DFT results

1. (OH + H)/Si(100)-(2×1) with one pair on every dimer and all pairs oriented alike along the row, band of the antisymmetric Hf-Cl stretch of Cl bonded to Hf (one mode per cell) at the reacting site after the step O-H* + HfCl4 → O-HfCl3* + HCl, cell covering 1.2 square nanometres: r²SCAN+rVV10 (remark: not checked against measurements; this method's intensities are noisy on Si and Ge, and weak ones by twofold or more; the product may have lower forms; less sure, as it couples to atoms that were held) infrared intensity per cell for polarization perpendicular to the surface 17 km/mol
2. dried amorphous SiO2, with strained, exposed Si and 1.4 free OH per nm², band of the antisymmetric Hf-Cl stretch of Cl bonded to Hf (2 modes per cell) at the reacting site after the step O-H* + HfCl4 → O-HfCl3* + HCl, 1.5 nm² cell: DFT (PBEsol) (remark: not checked against measurements; one small patch, and a learned potential made the glass; the product may have lower forms; rough, from few k-points) integrated IR absorption intensity per cell, summed over both in-plane polarisations 110 km/mol
3. bare ruthenium (0001) substrate, band of the symmetric N-H stretch of NH2 bonded to two Ru (one mode per cell) at the reacting site after the step NH3 → NH2* + H* (NH3 dissociates at a bond to H), cell covering 1.0 square nanometres: DFT (PBEsol) (remark: not checked against measurements; the product may have lower forms) infrared intensity per cell for polarization perpendicular to the surface 1.5 km/mol
4. a-Al2O3 (7.2 OH/nm²), band of the Al-O stretch of OH bonded to Al (the highest in wavenumber of 3 such; one mode per cell), cell covering 1.1 square nanometres: rev-vdW-DF2 (remark: not checked against measurements; one small patch, and a learned potential made the glass) infrared intensity per cell for polarization perpendicular to the surface 39 km/mol
5. β-Si3N4(0001) covered with NH2 (6.0 nm⁻²) and NH (6.0 nm⁻²), band of the umbrella of CH3 bonded to N (3 modes per cell) at the reacting site after the step N-H* + Hf(NEtMe)4 → N-Hf(NEtMe)3* + HNEtMe, cell covering 1.5 square nanometres: rev-vdW-DF2 (remark: not checked against measurements; the product may have lower forms) infrared intensity per cell for polarization perpendicular to the surface 0.5 km/mol
6. Ge(100)-(2×1), with one H on each dimer atom, band of the rock of CH3 bonded to N (the 2nd highest in wavenumber of 3 such; 3 modes per cell) at the reacting site after the step Ge-H* + Hf(NMe2)4 → Ge-Hf(NMe2)3* + HNMe2, 1.3 nm² cell: DFT (PBEsol) (remark: not checked against measurements; the product may have lower forms; rough, from few k-points) integrated IR absorption intensity per cell, summed over both in-plane polarisations 4.2 km/mol
7. OH-terminated monoclinic HfO2(001) (7.6 bridging OH nm⁻²), band of the O-H stretch of OH bonded to three Hf (one mode per cell) at the reacting site after the step O-H* + HfCl4 → O-HfCl3* + HCl, cell covering 1.1 square nanometres: rev-vdW-DF2 (remark: not checked against measurements; the product may have lower forms) infrared intensity per cell for polarization perpendicular to the surface 0.9 km/mol
8. AlN(10-10) slab with a single H adsorbed on every top-layer N and a single NH2 on every top-layer Al, band of the Al-N stretch of NH bonded to Al and Hf (mixed with the motion of the slab's own bonds; one mode per cell) at the reacting site after the step N-H* + Hf(NEtMe)4 → N-Hf(NEtMe)3* + HNEtMe, cell covering 0.9 square nanometres: rev-vdW-DF2 (remark: not checked against measurements; the product may have lower forms) infrared intensity per cell for polarization perpendicular to the surface 47 km/mol
9. otherwise H-covered 3C-SiC(001)-2×1, band of the bend of CH bonded to C and Si (the higher in wavenumber of 2 such; one mode per cell) at the reacting site after the step C2H2(g) → C2H2* (at the two atoms of one dimer (bare Si and bare Si)), cell covering 1.5 square nanometres: DFT (PBEsol) (remark: not checked against measurements; the product may have lower forms; rough, from few k-points) integrated IR absorption intensity per cell, summed over both in-plane polarisations 26 km/mol